crystal	symmetry	system	theory	result
hexagonal CuRu2	P-6m2	-	DFT-r2SCAN	volume 13 Å³/atom
trigonal ZnPb5S6	P-3m1	on the lattice of Pb5CdS6	DFT-HSE06	computed minimum direct energy gap 0.947 eV